| compound | space group | case | method | mean nearest-neighbour distance [Å] | d_min(Te–first shell) [Å] | longest Te–neighbour distance in the first coordination sphere [Å] |
|---|---|---|---|---|---|---|
| Hf3S3SeTe2 | P31m | +3.38% shear strain between [11-20] and [0001] | r2SCAN+D3(BJ) | 2.628 | 2.877 | 2.884 |